Computed values

formula  symmetry  system  theory  remark  result
bare W(110)  -  NH3 adsorbed on a full inhibitor layer of bis(dimethylamino)dimethylsilane (bound by SiMe2(NMe2)2 → SiC4H12N* + C2H6N*; 1.3 per nm²), 1.48 nm² cell  optB88-vdW//r²SCAN+rVV10  r2SCAN+rVV10 missed its lab check on layers' densities and losses  ΔE_ads for the molecularly adsorbed state (negative = stable) -0.45 eV
1T-nickel ditelluride  P-3m1  -  r²SCAN + Boltzmann transport with electron-phonon scattering  this method missed its lab check on Hall coefficients for a constant mean free path; without dispersion, so weakly bound layers or chains may lie too far apart  295 K ordinary Hall coeff. (low field, B along a, − for electrons, + for holes) -1.13 ×10⁻¹⁰ m³/C; 295 K low-field ordinary Hall coefficient (B along c, electrons negative, holes positive) -2.63 ×10⁻¹⁰ m³/C; 295 K ordinary Hall coeff. (low field, avg. over directions, − for electrons, + for holes) -1.63 ×10⁻¹⁰ m³/C; phonon-limited Hall mobility at 295 K from direction-averaged transport coefficients 6.4 cm²/Vs
CH2CH* → CH2C* + H* on Ru(10-15)  -  -  harmonic transition-state theory on rev-vdW-DF2  this method missed its lab check on barriers  log10(kf/s⁻¹) at 200 °C 10.0; log10(kf/s⁻¹) at 300 °C 10.6; log10(kf/s⁻¹) at 400 °C 11.0; base-10 logarithm of the per-site reverse rate constant in s⁻¹ at 300 °C and unit coverages 4.1
reaction Pt(MeCp)* + H* → Pt* + MeCpH* on Si-terminated PtSi(011) (axes b < a < c)  -  MeCpH: 1-methylcyclopentadiene  rev-vdW-DF2  the saddle is only one stage's, and another may be higher; DFT didn't follow the whole path; the saddle is mainly another motion than the bond's breaking  Pt–C distance in the transition state, breaking bond 2.14 angstrom; forming C-H bond distance at the TS 1.10 angstrom; magnitude of the TS imaginary frequency with the slab atoms held fixed 47 cm^-1; net atomic Bader charges summed over the adsorbate in the transition state -1.41 e; ZPE correction to the forward barrier 0.09 eV
a free-standing (100) film of 8 cation layers cut from polar orthorhombic (Pca21) HfO2  -  polar axis c, with 2 H2O taken up on each face per 25 Å² cell  one-shot HSE06 on r²SCAN+rVV10 orbitals and geometries  the same calculation in r2SCAN+rVV10 missed its lab check  surface energy γ (mean of both faces, relative to the crystal and free H2O at 0 K) 0.02 J m-2; adsorption energy per H2O relative to the bare film (negative if favorable) -1.194 eV
Σ21(541)[-111] STGB in fcc Ir  -  -  r2SCAN  not checked against measurements; the work of separation may be too high; may not be converged  work of separation, W_sep 4.41 J m-2
CaF2  Fm-3m  vacancy of Ca, in its lowest form at each charge  HSEsol  not checked against measurements  relaxation volume at charge -2, Fermi level at the top of the valence band 17.2 Å3; Ω_rel for q = -2 with EF at the conduction-band minimum -4.9 Å3; strain derivative of the defect formation energy, dE_f/dε, for biaxial tension in the (001) plane, q = -2, EF at the VBM -141 meV/%; ∂E_form/∂ε for [110] uniaxial loading with free lateral relaxation, tensile strain positive, charge -2, Fermi energy at the VBM -38 meV/%
bare amorphous InGaZnO4  -  surface Zn atom (bonded to 3 O, and to O of the adsorbate; 1.6 Å below the adsorbate-free surface's top heavy atom) beside intact adsorbed iPrOH, coverage 0.86 per nm²  r²SCAN ΔSCF on r²SCAN+rVV10 geometries  its lab check passed, but had no case like this; one small patch, and a learned potential made the glass  Zn 2p3/2 relative binding energy (substrate line set to zero) 0.30 eV; initial-state part of BE(Zn 2p3/2) − BE(substrate Zn 2p3/2) 0.12 eV; final-state (screening) contribution to the Zn 2p3/2 binding energy shift from the substrate line 0.18 eV